Calculated properties

Q: What does optB88-vdW give for scheelite-type BaWO4 [I41/a] (-3% biaxial strain in the (001) plane)?
A: The calculated lowest direct band-gap energy E_dir is 4.666 eV.

Task: estimate the DFT-PBEsol result for ZnHg2PbS4 [I-42m, tetragonal].
Answer: calculated lowest direct band-gap energy E_dir 1.286 eV

Q: What does HISS give for Cd2RaAs2 [P-3m1, trigonal]?
A: The calculated lowest direct band-gap energy E_dir is 0.944 eV and the hole effective mass (harmonic mean over directions) is 0.144 mₑ.

Q: What does hybrid DFT (HSE06) give for Sc4CaSrO8 [F-43m, cubic] (biaxially strained by +2.25% in the (110) plane, cell otherwise fixed)?
A: The calculated lowest direct band-gap energy E_dir is 5.632 eV, the strain energy is 13.49 meV/atom and the average of the two in-plane principal stresses (tension taken as positive) is 6.713 GPa.